Simulation summary

CrSBr in Pmmn, spins ferromagnetic by rev-vdW-DF2 → mean atomic volume 22 Å3/atom
TaMnB4 in No. 160, -1% (0001) biaxial strain by PBE → DOS within ~0.2 eV of E_F 0.403 states/eV per atom, spin polarisation near the Fermi level 16.92 %, highest spin magnetic moment among all atomic sites 1.412 Bohr magnetons
RbPbI2Br in No. 47, at 6 GPa by optB88-vdW → calculated energy band gap 1.0 eV
MnPO4 in Cmcm, -2% biaxial strain in the (001) plane by PBEsol → magnetization M 0.7 μB/atom
Cd2Zn2Se2TeS in No. 156 by r2SCAN → calculated smallest valence-to-conduction band gap at the same k-point 0.275 eV
ordered Hf0.125Ti0.875Si in No. 47, uniaxial [010] strain of -1.6% by PBE → DOS within ~0.4 eV of E_F 0.592 states/eV per atom
Pb2SnI6 in No. 164 by LDA → CBM effective mass 0.31 m0
HfTiN2 in P4/mmm by PBEsol → cell parameter a 3.094 Å, unit-cell parameter c 4.366 Å, density 10.11 g/cm3, mean nearest-neighbour distance 2.183 Å, distance from titanium to the closest atom in its first coordination shell 2.183 Å, maximum distance from Ti to its first-shell neighbors 2.188 Å
PbCd5S2Se4 in Cm, +0.75% uniaxial strain along [010] by r2SCAN → mean atomic volume 29 Å3/atom
ordered Sn0.5Ge0.5 in No. 22 by PBE → mean atomic volume 24 Å3/atom
ZrSiO4 in No. 3, in the TiSiO4 lattice by PBEsol (remark: doubtful) → direction-averaged hole mass m_h (harmonic mean) 2.984 m0
K2Zn3Te4 in No. 215, at 1 GPa by HSE06@PBE → calculated smallest valence-to-conduction band gap at the same k-point 1.504 eV
TaNbC2 in P-3m1, on the lattice of TaMoC2 by SevenNet-l3i5 (machine-learned potential) → wavenumber of the lowest-lying optical phonon at the Brillouin zone centre (negative if imaginary) 102.1 1/cm
MoTaS4, nanosheet by PBE → DOS within ~0.2 eV of E_F 0.440 states/eV per atom
V2H in No. 141, -1% (001) biaxial strain by r2SCAN → DOS within ~0.4 eV of E_F 0.652 states/eV per atom, average in-plane stress (tensile positive) -3.983 GPa
Pb2SSe in C2/m by PBE → mean atomic volume 28 Å3/atom
Sn2SSe3, sheet by PBE → calculated energy band gap 0.8 eV
BaSrZr2O6 in No. 123, uniaxial [100] strain of +1.6% by LAK (remark: doubtful) → direction-averaged hole mass m_h (harmonic mean) 1.262 m0
Li2CuSb in No. 216 by r2SCAN+D4 → calculated smallest valence-to-conduction band gap at the same k-point 1.596 eV
InGa5N6 in No. 8, +2% (001) biaxial strain by GFN1-xTB (tight binding) → mean atomic volume 14 Å3/atom
Mo3ReS5Se3 in P3m1, +1.6% biaxial strain in the (0001) plane by PBE+D3(BJ) → strain perpendicular to the (0001) plane -0.558 %
GeHf2N4 in No. 11 by PET-OMat-S (machine-learned potential) → mean atomic volume 15 Å3/atom
AuGaS2 in P-3m1 by PBEsol → mean atomic volume 18 Å3/atom
ordered Si0.5Ge0.5 in No. 156, at 4 GPa by PBEsol → volume change -4.321 %